r2SCAN run on CuBC4N4 (P-43m) finished: ΔHf = 0.21 eV atom⁻¹
r2SCAN+rVV10 run on CaSi2H4I2 (C2/m) finished: ΔHf = -0.58 eV atom⁻¹
r2SCAN+D4 run on Hg2ZrCl5 (I4/m) finished: ΔHf = -1.45 eV atom⁻¹
r2SCAN+rVV10 run on RbBa4Sb3O (I4/mcm) finished: ΔHf = -1.57 eV atom⁻¹
HSE06 run on Cs2LiAsO4 (Cmc2_1) finished: ΔHf = -1.81 eV atom⁻¹
r2SCAN run on Li3Ir (Fm-3m) finished: ΔHf = 0.07 eV atom⁻¹
r2SCAN run on Na2TiN2 (C2/c) finished: ΔHf = -0.91 eV atom⁻¹
PBEsol run on Pt2Be (I4/mmm) finished: ΔHf = -0.58 eV atom⁻¹
r2SCAN run on KAlTiO4 (Pc), NM calculation finished: ΔHf = -3.04 eV atom⁻¹
r2SCAN+rVV10 run on Sr2MgAs2 (Cmc2_1) finished: ΔHf = -1.28 eV atom⁻¹
BEEF-vdW run on PbInI3 (R-3) finished: ΔHf = -0.62 eV atom⁻¹
r2SCAN+rVV10 run on MoTeO6 (R-3) finished: ΔHf = -1.50 eV atom⁻¹
r2SCAN run on LuNiPb (F-43m) finished: ΔHf = -0.44 eV atom⁻¹
r2SCAN run on KYO2 (P6_3/mmc) finished: ΔHf = -3.01 eV atom⁻¹
r2SCAN+rVV10 run on Ba4H4ICl3 (P4mm) finished: ΔHf = -1.78 eV atom⁻¹
r2SCAN run on Hf2Ta4Pd (I4/mmm) finished: ΔHf = -0.19 eV atom⁻¹